Simulation summary

KCoO2 [P4/nmm], -1% biaxial strain in the (001) plane; hybrid DFT (HSE06) (remark: not the ground state); ε⊥ (normal to the (001) plane) 0.918 %
indium sesquioxide [R-3], +1.5% shear strain between [11-20] and [1-100]; hybrid DFT (HSE06); calculated minimum direct band gap 2.733 eV [measured: unstrained In2O3 (bixbyite, Ia-3): band gap = 2.93 eV]